{"formula": "Nb2AlN", "sg": "R-3m", "xc": "r2SCAN", "density of states within about 0.2 eV of the Fermi level [states/eV per atom]": 0.633, "mean Fermi velocity [10⁵ m/s]": 2.783, "Drude plasma energy (mean over directions) [eV]": 3.618, "Drude plasma energy (in the basal plane) [eV]": 4.153, "Drude plasma energy (along c) [eV]": 2.187, "resistivity times mean free path, ρλ (mean over directions) [10⁻¹⁶ Ω m²]": 13.95}
{"formula": "Au3SbSe4", "sg": "I-42m", "xc": "HSE06", "density of states within about 0.2 eV of the Fermi level [states/eV per atom]": 0.056}
{"formula": "Ti2ZrAl5", "sg": "I4/mmm", "xc": "r2SCAN", "density of states within about 0.2 eV of the Fermi level [states/eV per atom]": 0.490, "shear modulus (Hill average) [GPa]": 86.76, "Young's modulus (Hill average) [GPa]": 208.2, "elastic constant C11 [GPa]": 204.0, "elastic constant C12 [GPa]": 79.44, "elastic constant C13 [GPa]": 65.03}
{"formula": "TiFeO3", "sg": "R3c", "xc": "PBEsol+SOC", "density of states within about 0.2 eV of the Fermi level [states/eV per atom]": 0.741, "largest spin moment on one atom [μB]": 3.299, "largest orbital moment on one atom, in size [μB]": 0.050, "experiment": "TiFeO3 (R-3): ordered moment = 4 μB (for Fe, approximate, neutron diffraction)"}
{"formula": "PtPd₅As", "sg": "P4/mmm", "xc": "PBEsol", "density of states within about 0.2 eV of the Fermi level [states/eV per atom]": 0.693, "shear modulus (Hill average) [GPa]": 57.94, "Young's modulus (Hill average) [GPa]": 158.2, "elastic constant C11 [GPa]": 245.5, "elastic constant C12 [GPa]": 179.9, "elastic constant C13 [GPa]": 161.6}
{"formula": "Li2IrGa", "sg": "F-43m", "xc": "LDA", "density of states within about 0.2 eV of the Fermi level [states/eV per atom]": 0.290, "mean Fermi velocity [10⁵ m/s]": 8.245}
{"formula": "IrAl₅", "sg": "Pmmm", "case": "+2.4% isotropic strain within the (010) plane", "xc": "HSE06", "density of states within about 0.2 eV of the Fermi level [states/eV per atom]": 0.314, "energy relative to the unstrained cell [meV/atom]": 10.83, "mean in-plane stress, positive in tension [GPa]": 4.902}
{"formula": "Ag₂CuAl₃", "sg": "P3m1", "xc": "r2SCAN", "density of states within about 0.2 eV of the Fermi level [states/eV per atom]": 0.258, "Drude plasma energy (mean over directions) [eV]": 6.739, "Drude plasma energy (in the basal plane) [eV]": 6.976, "Drude plasma energy (along c) [eV]": 6.237, "resistivity times mean free path, ρλ (mean over directions) [10⁻¹⁶ Ω m²]": 11.38, "resistivity times mean free path, ρλ (in the basal plane) [10⁻¹⁶ Ω m²]": 10.34}
{"formula": "AuAsSe", "sg": "Cm", "case": "at the lattice parameters of AuAsTe", "xc": "rVV10", "density of states within about 0.2 eV of the Fermi level [states/eV per atom]": 0.287}
{"formula": "YAgAu₂", "sg": "P4/mmm", "xc": "r2SCAN", "density of states within about 0.2 eV of the Fermi level [states/eV per atom]": 0.579, "mean Fermi velocity [10⁵ m/s]": 6.043}
{"formula": "WTaAl₂", "sg": "Cmmm", "case": "at the lattice parameters of TiTaAl₂", "xc": "PBEsol", "density of states within about 0.2 eV of the Fermi level [states/eV per atom]": 0.605, "mean Fermi velocity [10⁵ m/s]": 5.386}
{"formula": "Co₂AlGe₂", "sg": "P3̄m1", "case": "biaxially strained by +2% in the (0001) plane, cell otherwise fixed", "xc": "PBEsol", "density of states within about 0.2 eV of the Fermi level [states/eV per atom]": 0.377, "energy relative to the unstrained cell [meV/atom]": 10.16, "mean in-plane stress, positive in tension [GPa]": 5.772}
{"formula": "BaLaAu₂As₂", "sg": "P3̄m1", "xc": "mBEEF", "density of states within about 0.2 eV of the Fermi level [states/eV per atom]": 0.424}
{"formula": "Ru2PtNi", "sg": "Cmmm", "case": "+0.8% biaxial strain in the (100) plane", "xc": "PBEsol", "density of states within about 0.2 eV of the Fermi level [states/eV per atom]": 1.500, "mean Fermi velocity [10⁵ m/s]": 3.522, "Drude plasma energy (mean over directions) [eV]": 7.436, "resistivity times mean free path, ρλ (mean over directions) [10⁻¹⁶ Ω m²]": 4.199, "energy relative to the unstrained cell [meV/atom]": 2.547, "mean in-plane stress, positive in tension [GPa]": 3.709}
{"formula": "YZrNi₄Ga₂", "sg": "P6̄m2", "xc": "LDA", "density of states within about 0.2 eV of the Fermi level [states/eV per atom]": 0.661}
{"formula": "Mo3WN4", "sg": "P-6m2", "case": "-1.6% uniaxial strain along [11-20]", "xc": "revTPSS", "density of states within about 0.2 eV of the Fermi level [states/eV per atom]": 0.500}
{"formula": "Mo3Cu2Al3", "sg": "P3m1", "xc": "LDA", "density of states within about 0.2 eV of the Fermi level [states/eV per atom]": 0.660}
{"formula": "Au2In2SnSb", "sg": "R3m", "xc": "HSE06", "density of states within about 0.2 eV of the Fermi level [states/eV per atom]": 0.315}
{"formula": "Ti₂VMo₂", "sg": "R3̄m", "xc": "PBEsol", "density of states within about 0.2 eV of the Fermi level [states/eV per atom]": 1.268, "shear modulus (Hill average) [GPa]": 51.17, "Young's modulus (Hill average) [GPa]": 140.5, "elastic constant C11 [GPa]": 245.0, "elastic constant C12 [GPa]": 155.1, "elastic constant C13 [GPa]": 144.2}
{"formula": "Ca₂Rh₃As", "sg": "R3̄m", "xc": "TM", "density of states within about 0.2 eV of the Fermi level [states/eV per atom]": 0.525}
{"formula": "ZrPtAg", "sg": "I4mm", "case": "on the lattice of TiPtAg", "xc": "HSE06", "density of states within about 0.2 eV of the Fermi level [states/eV per atom]": 0.278, "mean Fermi velocity [10⁵ m/s]": 6.934}
{"formula": "MgZrAuAg", "sg": "F4̄3m", "xc": "r2SCAN", "density of states within about 0.2 eV of the Fermi level [states/eV per atom]": 0.429, "mean Fermi velocity [10⁵ m/s]": 5.288}
{"formula": "Ru₄NiPdAl₄", "sg": "Amm2", "case": "uniaxial [001] strain of -0.5%", "xc": "WC", "density of states within about 0.2 eV of the Fermi level [states/eV per atom]": 1.087}
{"formula": "AuAl", "sg": "Pm3̄m", "case": "at the lattice parameters of PdAl", "xc": "MS2", "density of states within about 0.2 eV of the Fermi level [states/eV per atom]": 0.277, "mean Fermi velocity [10⁵ m/s]": 10.90}